Calculated properties

DFT (r2SCAN) gives Mg$_{2}$ScSbO$_{6}$ (R3) a volume of 11 Å³/atom.

DFT (r2SCAN) predicts that TcRu3Ge4 (P21) has a volume of 14 Å³/atom.